Computed values

HSE gives Mn2VF6 [No. 136] a calculated minimum direct band gap of 3.04 eV. r²SCAN predicts that Sr3Mn2N4 [No. 52] has an energy above hull (E_hull) of 9 meV per atom, an atomisation energy per atom of 4.28 eV per atom and a theoretical density of 5.08 g/cc. r²SCAN predicts that Pd3Bi2Sb2 [No. 12] has a Drude plasma frequency of 4.83 eV, a v_F,rms of 7.27 ×10⁵ m/s, an electrical resistivity times electron MFP of 16.0 ×10⁻¹⁶ Ω m², a plasma frequency along the direction where it is lowest of 4.33 eV, a largest principal plasma frequency of 5.23 eV and a resistivity × MFP along the best axis of 13.7 ×10⁻¹⁶ Ω m². r²SCAN+rVV10 gives K2TlRuCl6 [No. 2] a magnitude of the Ru spin magnetic moment with spin-orbit coupling of 0.70 μB. r²SCAN+rVV10 gives half-Heusler CaAuBi a formation energy per atom of -0.79 eV per atom. r²SCAN predicts that Na2YScO4 [No. 10] has a hole effective mass along the a axis of 1.8 mₑ, a hole mass along the b-axis of 2.2 mₑ and a hole effective mass perpendicular to the ab plane of 5.1 mₑ. r²SCAN gives La2NiPt3Si4 [P-4m2] a Drude plasma frequency of 4.31 eV, a v_F,rms of 4.75 ×10⁵ m/s, an electrical resistivity times electron MFP of 13.4 ×10⁻¹⁶ Ω m², a plasma frequency along the direction where it is lowest of 2.36 eV, a largest principal plasma frequency of 5.01 eV and a resistivity × MFP along the best axis of 10.0 ×10⁻¹⁶ Ω m². r²SCAN+rVV10 gives AgGaTeSe [No. 24] a K/G of 3.33, a speed of longitudinal sound waves of 3.53 km/s, a transverse speed of sound of 1.64 km/s, a mean sound velocity v_m of 1.84 km/s, a Θ_D of 182 K and a κ_min of 0.42 W m-1 K-1. r²SCAN predicts that Sc3Zr2 [No. 166] has a Drude plasma frequency of 2.79 eV, a v_F,rms of 2.34 ×10⁵ m/s, an electrical resistivity times electron MFP of 16.2 ×10⁻¹⁶ Ω m², a plasma frequency along the direction where it is lowest of 1.46 eV, a largest principal plasma frequency of 3.26 eV and a resistivity × MFP along the best axis of 12.4 ×10⁻¹⁶ Ω m². r²SCAN predicts that MgHfRuIr [No. 216] has an imaginary part of the dielectric constant due to interband transitions at 0.5 eV of 43, an imaginary part of the dielectric constant due to interband transitions at 0.75 eV of 33, an imaginary part of the dielectric constant due to interband transitions at 1 eV of 13, an imaginary part of the dielectric constant due to interband transitions at 1.25 eV of 15, an imaginary part of the dielectric constant due to interband transitions at 1.5 eV of 17 and an imaginary part of the dielectric constant due to interband transitions at 2 eV of 16. r²SCAN gives La12Cu6O25 [No. 5] an elastic tensor component C46 of -0.5 GPa. r²SCAN+rVV10 gives KCaAlTe3 [No. 63] a K 3p orbital occupancy per atom of 6.0, a normalized first moment of the occupied K 3p projected density of states about the VBM of -13.91 eV, an Al 3p orbital occupancy per atom of 1.9, a Te 5s orbital occupancy per atom of 1.8, a normalized first moment of the occupied Te 5s projected density of states about the VBM of -10.41 eV and a Te 5p orbital occupancy per atom of 4.9. r²SCAN predicts that Ta6Fe5Ru [No. 65] has a Ta–Fe nearest-neighbor distance of 2.64 Å and a Ta–Ru nearest-neighbor distance of 2.69 Å. r²SCAN predicts that BaCu2GeSeS3 [No. 1] has an electron DOS effective mass of 0.46 mₑ, a 300 K effective density of conduction-band states N_C of 8e+18 cm^-3, a CB1–CB2 separation of 1.71 eV, a hole effective mass of 0.70 mₑ, a hole density-of-states effective mass of 0.72 mₑ and a N_v at room temperature of 1.5e+19 cm^-3. r²SCAN+rVV10 gives (NH4)3Zr2(SO4)F9·2H2O [No. 12] a calculated energy band gap of 5.01 eV. r²SCAN+rVV10 predicts that BSe2 [No. 14] has an elastic tensor component C44 of 4.9 GPa, an elastic tensor component C55 of 5.8 GPa, an elastic tensor component C66 of 11.6 GPa, an elastic tensor component C15 of 1.6 GPa, an elastic tensor component C25 of 0.7 GPa and an elastic tensor component C35 of -0.2 GPa. r²SCAN predicts that Sc3CuAl [No. 63] has an Al NQCC (absolute value) of 0.309 MHz and a highest Al NQR frequency of 0.083 MHz. HSE predicts that Sr4Zn3Sb8 [No. 121] has a calculated energy band gap of 0.00 eV. r²SCAN+rVV10 predicts that Cs2Pr2PaSe6 [No. 12] has a size of the spin moment μ_S per protactinium atom with spin-orbit interaction, neglecting 4f moments of 0.93 μB and a total m_s (with SOC, excl. 4f) of 0.95 μB per formula unit. r²SCAN predicts that Sc2O [No. 164] has a bulk modulus of 112 GPa. r²SCAN gives LiCu(SO4)F [No. 15] an electron effective mass of 31.00 mₑ. r²SCAN predicts that WMo [No. 12] has an atomic volume of 15.8 Å³ per atom. r²SCAN predicts that SrTaO2N [No. 40] has a hole effective mass along the a axis of 0.67 mₑ, a hole mass along the b-axis of 0.98 mₑ and a hole effective mass along c of 34 mₑ. r²SCAN+rVV10 gives W3MoS8 [No. 187] a K/G of 1.42, a speed of longitudinal sound waves of 4.10 km/s, a transverse speed of sound of 2.47 km/s, a mean sound velocity v_m of 2.73 km/s, a Θ_D of 310 K and a κ_min of 0.73 W m-1 K-1.